Simulation summary

According to r²SCAN+U, Na₂FeAlSi₄O₁₂ (C2) has a V/N of 10.4 Å³ per atom.